RbLuMnS3 in Cmcm, No. 63 by r2SCAN+rVV10 => Mn–S nearest-neighbor distance 2.34 Å, Lu–S nearest-neighbor distance 2.69 Å, Rb–S nearest-neighbor distance 3.33 Å
Hf6AuIn in Pm-3, No. 200 by r2SCAN => Hf 5d orbital occupancy per atom 3.1, occupied Hf 5d band centre relative to EF -1.48 eV, Au 5d orbital occupancy per atom 9.4, occupied Au 5d band centre relative to EF -5.19 eV, In 5s orbital occupancy per atom 1.1, occupied In 5s band centre relative to EF -6.54 eV
Hf3Pt4Si4 in Immm, No. 71 by r2SCAN => real part of the dielectric constant at a wavelength of 633 nm 6.8, ε″(633 nm) 19
Y2MgAu4Zn3 in P-4m2, No. 115 by r2SCAN => reflectance trough wavelength 400 nm, reflectivity at the bottom of the spectral dip 40 %
IrCuIn2 in Amm2, No. 38 by r2SCAN => volume-specific absorption cross-section σ_abs/V of a small sphere in H₂O (400–700 nm) 17 μm²/μm³, volume-specific absorption cross-section σ_abs/V of a small sphere in H₂O (700–1350 nm) 3.9 μm²/μm³
C16H14Cl2CuN4S2 in P2_1/c, No. 14 by r2SCAN+rVV10 => average volume of copper atoms by Bader partitioning 12.6 Å^3, average volume of carbon atoms by Bader partitioning 10.0 Å^3, average volume of nitrogen atoms by Bader partitioning 13.9 Å^3, average volume of hydrogen atoms by Bader partitioning 6.1 Å^3, average volume of sulfur atoms by Bader partitioning 25.5 Å^3, average volume of chlorine atoms by Bader partitioning 32.9 Å^3
CrPd5Ag2 in I4/mmm, No. 139 by r2SCAN => Cr–Pd nearest-neighbor distance 2.73 Å, Pd–Pd nearest-neighbor distance 2.73 Å, Ag–Ag nearest-neighbor distance 2.79 Å
RbNpS2 in P6_3/mmc, No. 194 by r2SCAN+rVV10 => hole effective mass in the ab plane 0.74 m0, hole effective mass along [001] 9.0 m0
Cs2YScSe4 in P-3m1, No. 164 by r2SCAN+rVV10 => average volume of cesium atoms by Bader partitioning 35.6 Å^3, average volume of yttrium atoms by Bader partitioning 15.1 Å^3, average volume of scandium atoms by Bader partitioning 11.4 Å^3, average volume of selenium atoms by Bader partitioning 36.2 Å^3
MgCdTe2 in R3m, No. 160 by r2SCAN+SOC => spin-splitting energy ΔE (VB) 0.00 meV, conduction-electron spin splitting 2 meV, spin-splitting coefficient α for conduction electrons 0.22 eV Å
AuSb in Cmcm by r2SCAN+rVV10 => principal EFG component Vzz at the Sb site -9.25 ×10²¹ V/m², EFG asymmetry (Sb) 0.65, absolute value of the nuclear quadrupole coupling constant of antimony 121 MHz, highest NQR transition frequency for Sb 34.0 MHz
C13H14N4O4 in P-1 by r2SCAN+rVV10 => H–N nearest-neighbor distance 1.02 Å, C–H nearest-neighbor distance 1.08 Å, H–O nearest-neighbor distance 1.10 Å, O–N nearest-neighbor distance 1.22 Å, C–O nearest-neighbor distance 1.23 Å, C–N nearest-neighbor distance 1.33 Å
K3MgH5 in I4/mcm, No. 140 by r2SCAN => E_f -0.3 eV/atom
Ba2Mg5Zn4 in C2/m, No. 12 by r2SCAN => optical reflectivity R at 450 nm 62 %, optical reflectivity R at 550 nm 66 %, optical reflectivity R at 633 nm 67 %, optical reflectivity R at 650 nm 68 %
Mg4PtSi2 in R-3m, No. 166 by r2SCAN => worst-axis ρ0λ 19.8 ×10⁻¹⁶ Ω m²
Zr5Fe4Rh in P4/mmm, No. 123 by r2SCAN => principal EFG component Vzz at the Rh site -4.11 ×10²¹ V/m², EFG asymmetry (Rh) 0.00
Zn2MnPN4 in I-42m, No. 121 by HSE06 => calculated smallest valence-to-conduction band separation at the same k-point 1.29 eV
HfTiAg4 in P4/mmm, No. 123 by r2SCAN => optical reflectivity R at 450 nm 45 %, optical reflectivity R at 550 nm 54 %, optical reflectivity R at 633 nm 52 %, optical reflectivity R at 650 nm 52 %
SrCa3Au in P21/m by r2SCAN => ħω_p (intraband, unscreened) 2.72 eV, lowest unscreened intraband plasma energy over electric-field directions 2.37 eV, lowest-energy plasmon 4.23 eV, extent of the optically clear region above the plasmon energy 0.00 eV, localized surface plasmon resonance quality factor −ε1/ε2 at 633 nm 1.4, solar absorptivity of the opaque material 31 %
Ba5Ga in P4/mmm, No. 123 by r2SCAN => d ln μ/d ln V of the magnetic moment μ 0.13, bulk modulus of elasticity 11.7 GPa
Ca3LaRhO6 in R-3c, No. 167 by r2SCAN => calculated smallest valence-to-conduction band separation at the same k-point 2.38 eV
CeSBr3 in C2/m by r2SCAN+U => E_f -1.6 eV/atom
YMg2Au8 in C2/m, No. 12 by r2SCAN => electronic DOS at the Fermi energy 0.26 per eV per atom
Li4ErY3Se8 in R-3m, No. 166 by r2SCAN => E_f -2.0 eV/atom
Mg2NiPd in P4/mmm, No. 123 by r2SCAN => hyperbolic spectral bandwidth Δ(ħω) 0.00 eV, mean ε2 over 800–2500 nm (interband only, no Drude term) 24
GaGe4V20S40 in I-4, No. 82 by r2SCAN => elastic modulus c16 5.1 GPa
LaRu2Zn2C in P4/mmm, No. 123 by r2SCAN => average partial charge on lanthanum by Bader partitioning 1.55 e, average partial charge on ruthenium by Bader partitioning -0.10 e, average partial charge on zinc by Bader partitioning -0.14 e, average partial charge on carbon by Bader partitioning -1.06 e
CaNi12P6 in R-3m by r2SCAN => ħω_p 2.17 eV, rms band velocity at the Fermi level 1.89 ×10⁵ m/s, ρ0λ product 22.7 ×10⁻¹⁶ Ω m², plasma frequency along the direction where it is lowest 2.16 eV, max. plasma freq. 2.20 eV, product of bulk resistivity and mean free path (ρ0λ) along the optimal axis 22.2 ×10⁻¹⁶ Ω m²
Rb2AlF5 in P4/mmm, No. 123 by r2SCAN shifted to the HSE06 gap => energy at which direct absorption first reaches 1 per micrometre 8.78 eV, calculated energy difference ΔE (absorption onset minus band gap) 0.46 eV, energy at which direct absorption first reaches 10 per micrometre 11.37 eV, direct absorption coefficient at 589 nm 0.00 per μm, ideal solar cell efficiency for a 0.5 μm thick absorber with direct absorption only 0.0 %
C9H10N2 in P21 by r2SCAN+rVV10 => electron DOS mass mde 1.5 m0, CB effective density of states at 300 K 4.5e+19 per cm³, energy separation to the next conduction band 0.60 eV, hole mass 3.8 m0, hole DOS effective mass 4.8 m0, effective DOS Nv (T = 300 K) 2.7e+20 per cm³
Mg3In5Ga3 in P-62m by r2SCAN => average partial charge on magnesium by Bader partitioning 1.45 e, average partial charge on indium by Bader partitioning -0.46 e, average partial charge on gallium by Bader partitioning -0.68 e
BaSr2O in Fd-3m, No. 227 by r2SCAN+rVV10 => average partial charge on barium by Bader partitioning -0.20 e, average partial charge on strontium by Bader partitioning 0.92 e, average partial charge on oxygen by Bader partitioning -1.63 e